DFT results

electron-impact ion-pair formation from gas-phase GaH2I giving GaH2⁺ and I⁻; B2GP-PLYP-D3(BJ)//ωB97X-D3(BJ) (remark: not checked against measurements); 0 K thermochemical threshold energy 7.36 eV
ZnI⁺ + I + 2e⁻ channel in electron ionization of gaseous ZnI2; B2GP-PLYP-D3(BJ)//ωB97X-D3(BJ) (remark: not checked against measurements); 0 K thermochemical threshold energy 11.43 eV
clean m-HfO2(-111), N atom (bonded to 2 H and N, and to Hf of the surface) of intact adsorbed N2H4, coverage 0.76 per nm²; r2SCAN+rVV10; d_N-H 1.02 Å; N-N bond distance 1.46 Å; bond length between adsorbate N and surface Hf 2.48 Å; height relative to the topmost heavy atom of the surface before adsorption 0.9 Å
electron-impact ion-pair formation from gas-phase IrF3 giving IrF2⁺ and F⁻; PBE0-D3(BJ)//ωB97X-D3(BJ) (remark: not checked against measurements); 0 K thermochemical threshold energy 10.31 eV
clean (110) surface of tungsten, reaction HfCp(NMe2)3 → C11H22HfN3* + H* (by C-H scission; HfCp(NMe2)3 = (cyclopentadienyl)tris(dimethylamido)hafnium) at a full inhibitor layer of trimethoxy(propyl)silane (bound by Si(nPr)(OMe)3 → SiC5H13O2* + CH2O* + ½ H2; 2.0 per nm²), 1.48 nm² cell; optB88-vdW//r2SCAN+rVV10 (remark: not checked against measurements; a product has no bond to the surface, and might desorb; the inhibitors move aside, over an unknown barrier); adsorbed-product state energy with respect to the isolated reactants -0.17 eV
adsorbate-free buckled-dimer Si(100)-p(2×2) surface, recoil ejection of Si from the surface, kick 25° from the outward normal at a random open azimuth to the Si atom, which has 3 Si-Si bonds to the surface and is outermost, 1.18 nm² cell at 0 K, one trajectory after a recoil of 9.555 eV; r2SCAN molecular dynamics; potential energy change ΔV at 7.89 fs along the trajectory 0.90 eV; potential energy change ΔV at 15.16 fs along the trajectory 2.34 eV; potential energy change ΔV at 23.26 fs along the trajectory 3.71 eV; potential energy change ΔV at 34 fs along the trajectory 4.82 eV; potential energy change ΔV at 46.1 fs along the trajectory 5.39 eV; potential energy change ΔV at 61.23 fs along the trajectory 5.76 eV
180° (010) wall between ferroelectric domains of Pca21 orthorhombic ZrO2, with the tetragonal pattern reversed and the polar layers in register, which is locally Pbca, strained across the polar axis by 0% along a and +1.5% along b; DFT (PBEsol) (remark: not checked against measurements); E_DW -3 mJ/m²; areal energy barrier for the whole domain wall to move by one step, oxygen not leaving its cation tetrahedron 445.9 mJ/m²; change in polarization across the wall, with oxygen staying in its cation tetrahedron 103.7 μC/cm2
an isolated pair of neutral I and Cs atoms, lowest electronic state found, positive if the Cs end is positive; scalar-relativistic r2SCAN; permanent dipole moment (PDM) at R = 1.4 Å 1.38 D; permanent dipole moment (PDM) at R = 1.5 Å 0.37 D; permanent dipole moment (PDM) at R = 1.6 Å 0.50 D; permanent dipole moment (PDM) at R = 1.8 Å 0.33 D; permanent dipole moment (PDM) at R = 2 Å 2.28 D; permanent dipole moment (PDM) at R = 2.2 Å 4.11 D
isolated Li⁰–Mo⁰ atom pair, lowest electronic state found, head-on collision, by centre-of-mass energy; scalar-relativistic PBE0 (remark: not checked against measurements); distance of closest approach at 1 eV 1.892 Å; distance of closest approach at 3 eV 1.641 Å; distance of closest approach at 10 eV 1.247 Å; distance of closest approach at 30 eV 0.979 Å; distance of closest approach at 100 eV 0.712 Å; distance of closest approach at 300 eV 0.501 Å
layered hexagonal (held flat) AlN with Sc on 16.7% of the cation sites, with the dopants filling adjacent basal planes in turn, stress-free, Al40Sc8N48 cell; r2SCAN+rVV10; mean Bader net atomic charge on aluminum 2.52 e; mean Bader net atomic charge on scandium 1.87 e; mean Bader net atomic charge on nitrogen -2.41 e
beta-Si3N4, (B(Si)–V(N)) defect complex, charge -1, spin 1/2, on the N site with 3 Si at a mean 1.73 Å, about Cs symmetry, nucleus: N with 3 Si at 1.71 to 1.80 Å, 1.8 Å from the atom with the most spin, mean of 2 alike; r2SCAN on HSE06 geometries (remark: this charge is never the stable one; in a test radical the isotropic part was over 25% off the all-electron value); isotropic ¹⁴N hfcc 24.2 MHz; axial part b of the ¹⁴N hyperfine interaction (A∥ = a_iso + 2b) 1.34 MHz
ferroelectric LiTaO3 (R3c), interstitial Si; DD-RSH-CAM (remark: the guest may have taken a host atom's site; this charge state isn't settled); nearest-neighbour Si–O distance, charge state +4 1.78 Å
reaction of adsorbed TiCl2 with adsorbed H to form adsorbed TiCl and HCl on the Si-terminated (210) surface of TiSi (lattice constants b < c < a); harmonic transition-state theory on optB88-vdW//rev-vdW-DF2 (remark: the same calculation in rev-vdW-DF2 missed its lab check on barriers; a stray imaginary mode, so a lower structure may lie near; no saddle was found on the path); log₁₀(k_1/s⁻¹), forward step, per site with θ = 1 for each adsorbed reactant, T = 200 °C -12.0; log₁₀(k_1/s⁻¹), forward step, per site with θ = 1 for each adsorbed reactant, T = 300 °C -7.0; log₁₀(k_1/s⁻¹), forward step, per site with θ = 1 for each adsorbed reactant, T = 400 °C -3.5; lg(k_rev/s⁻¹) at 300 °C, site-normalised, unit coverages 12.5
fragmentation of gas-phase Mo(C4H6)(CO)3⁺ to CO⁺ and neutral Mo(C4H6)(CO)2, ligand: butadiene; ωB97M-V//ωB97X-D3(BJ) (remark: not checked against measurements); energy of dissociation at 0 K 8.76 eV
BPSG (Si28B6P4O75 model, Si:B:P = 14:3:2), one NO molecule; r2SCAN on r2SCAN+rVV10 geometries (remark: not checked against measurements; the glass is a bond-switching model; the search can miss sites where the gas takes an electron or reacts); median permeation barrier over 5 cells (highest point on the lowest-barrier path through the glass, relative to the free gas) 0.74 eV; 5-cell median of the bottleneck energy on the easiest diffusion path through the glass, relative to the most stable site 0.84 eV
a-SiO2 (4.1 OH/nm²), reaction Ru(acac)2(CO)2 → Ru(acac)2(CO)* + CO (Ru(acac)2(CO)2 = bis(acetylacetonato)dicarbonylruthenium) at a full inhibitor layer of (dimethylamino)trimethylsilane (bound by SiMe3(NMe2) + H* → SiC3H9* + C2H7N; 2.8 per nm²), 1.45 nm² cell, gas at 10 Pa; transition-state theory on optB88-vdW//r2SCAN+rVV10 (remark: not checked against measurements; a higher saddle may lie on the way; from a constrained structure, not a true saddle; one patch of a glass that a learned potential made; the separated products may be too high; the slab has a lower form; with estimated vibrations); log10(r_net / s⁻¹) per site at 150 °C, competing reactions neglected -28.5; log10(r_net / s⁻¹) per site at 250 °C, competing reactions neglected -23.8; log10(r_net / s⁻¹) per site at 350 °C, competing reactions neglected -20.6